DFT results

[r2SCAN with the RPA's correction] CoNi₃Al₄ (Im-3m, no. 229), Vac_Co[0] center: RPA-corrected cobalt vacancy formation energy = 0.51 eV